First-principles data

surface reaction SiF2I2_ads → SiF2I_ads + I_ads on CoSi2(110), Co/Si termination; rev-vdW-DF2; Si–I distance in the transition state, breaking bond: 2.54 Å; absolute value of the transition-state imaginary frequency, frozen slab: 74 cm⁻¹; net Bader charge on the adsorbate in the activated complex: 0.01 e; ZPE difference between transition state and initial state: -0.01 eV
SiHI2* → SiHI* + I* on a RuSi(110) slab (CsCl type, Ru/Si-terminated) with a preadsorbed Si coverage of 14.4 nm⁻², cell cross-section 0.97 nm^2; rev-vdW-DF2; Si–I distance in the transition state, breaking bond: 2.77 Å; absolute value of the transition-state imaginary frequency, frozen slab: 31 cm⁻¹; net Bader charge on the adsorbate in the activated complex: -0.38 e; ZPE difference between transition state and initial state: -0.02 eV
splitting of surface-bound SiCl3I into surface-bound SiCl3 and one iodine adatom on the molybdenum/silicon-terminated (110) face of tetragonal MoSi2; rev-vdW-DF2; Si–I distance in the transition state, breaking bond: 2.90 Å; absolute value of the transition-state imaginary frequency, frozen slab: 32 cm⁻¹; net Bader charge on the adsorbate in the activated complex: -0.96 e; ZPE difference between transition state and initial state: -0.01 eV